* MgSO3·6H2O (R3): r²SCAN+rVV10 vibrational free energy (50 K) 200 meV/atom, vibrational free energy (100 K) 199 meV/atom, vibrational free energy (200 K) 193 meV/atom, vibrational free energy (298 K) 182 meV/atom, vibrational free energy (600 K) 126 meV/atom, vibrational free energy (1000 K) 12 meV/atom
* BaAu2SnS4 (I222), temperature: 300 K: r²SCAN+rVV10 median speed (heat carriers along the best direction) 1.0 km/s, median lifetime (heat carriers along the best direction) 11 ps